DFT results

orthorhombic GaAl2Bi3 (space group Imm2) by GGA-PBEsol -> formation energy 0.1 eV per atom
Cd3Zn3SeTe5 (space group Cm) by Stillinger-Weber (force field) -> bulk modulus 54 GPa
orthorhombic InSb (space group Pmmn), -1% uniaxial strain along [010] by GGA-PBE -> longest distance from Sb to its first shell of neighbours 3.299 Å, mean transverse strain 0.229 %
SnGeTe2 (space group Fd-3m) by PET-OMAD-S (machine-learned potential) -> volume 28 Å³ per atom
tetragonal Ti2AgIn (space group P4mm), +2% uniaxial strain along [100] by PET-OMat-S (machine-learned potential) -> volume 19 Å³ per atom
orthorhombic CoVSe4 (space group Cmmm), at 5 GPa by DFT-LDA -> longest distance from Se to its first shell of neighbours 2.376 Å, change in volume -4.018 %
tetragonal ordered Zr0.5Hf0.5O2 (space group P-4m2) by optB88-vdW -> theoretical smallest direct gap 4.300 eV
MgCu2-type ZrW2, +0.75% biaxial strain in the (001) plane by GGA-PBE -> density 13.53 g/cm³, mean distance to the nearest neighbour 2.854 Å, shortest distance from W to its first shell of neighbours 2.704 Å, longest distance from W to its first shell of neighbours 2.724 Å, strain normal to the (001) plane -0.772 %; vs observed: unstrained ZrW2 (Cu2Mg type, Fd-3m): density = 14.31 g/cm³
orthorhombic GaBN2 (space group Pmm2) by rev-vdW-DF2 -> electron effective mass 0.47 electron masses
PbZnSiS4 (space group R3m), -1.5% biaxial strain in the (0001) plane, other dimensions held by PBE+D3(BJ) -> density of states within about 0.2 eV of the Fermi level 0.239 states/eV per atom, energy relative to the unstrained cell 4.122 meV/atom, mean in-plane stress, positive in tension -1.954 GPa
hexagonal SiO2 (space group P6222), +3% biaxial strain in the (11-20) plane by GGA-PBEsol -> electron effective mass 0.52 electron masses; vs observed: SiO2 (amorphous): electron mass = 0.5 m_e (film, tunnelling effective mass, thermally grown thin oxide, Fowler-Nordheim tunnelling)
orthorhombic Sr2GaAl2Ge (space group Pmm2), +0.75% biaxial strain in the (100) plane by GGA-PBEsol -> density of states within about 0.2 eV of the Fermi level 0.357 states/eV per atom, energy relative to the unstrained cell 0.718 meV/atom, mean in-plane stress, positive in tension 0.737 GPa
CuSe, two-dimensional (2D) nanosheet by r2SCAN meta-GGA -> work function 5.9 eV
cubic MnNiSb (space group F-43m), on the lattice of MnPtSb by GGA-PBE -> lowest optical phonon at the zone centre (negative if imaginary) 115.1 cm⁻¹
monoclinic ordered Ga0.5Al0.5 (space group C2/m), +2% biaxial strain in the (001) plane by GGA-PBEsol -> volume 17 Å³ per atom
cubic NbNiSi (space group F-43m) by revPBE (remark: without LO-TO splitting) -> highest zone-center phonon 292 cm⁻¹
cubic Au3Ag (space group Pm-3m), on the lattice of Au3Zn by DFT-LDA -> longitudinal speed of sound in a polycrystal 3.889 km/s, transverse speed of sound in a polycrystal 1.548 km/s, elastic Debye temperature 207.4 K
monoclinic ordered Si0.125Ge0.875 (space group Cm) by r2SCAN meta-GGA -> shortest distance from Ge to its first shell of neighbours 2.407 Å, longest distance from Ge to its first shell of neighbours 2.469 Å
MnNiC2O6 (space group R-3) by GGA-PBE -> formation energy -1.3 eV per atom
trigonal YbMg2Sb2 (space group P-3m1), +0.75% biaxial strain in the (0001) plane by GGA-PBEsol (remark: without LO-TO splitting) -> highest zone-center phonon 237 cm⁻¹
trigonal ordered MoSe1.5Te0.5 (space group P3m1), +0.5% biaxial strain in the (0001) plane by PBE+D3(BJ) -> strain normal to the (0001) plane -0.213 %
IrCoCuAl (space group F-43m) by GGA-PBEsol -> formation energy -0.3 eV per atom
AlB2-type ZrB2, -3.6% biaxial strain in the (0001) plane, other dimensions held by rSCAN -> density of states within about 0.2 eV of the Fermi level 0.089 states/eV per atom, energy relative to the unstrained cell 57.05 meV/atom, mean in-plane stress, positive in tension -26.61 GPa
Ge7Si5 (space group Cm) by GGA-PBEsol (remark: doubtful) -> electron effective mass 0.26 electron masses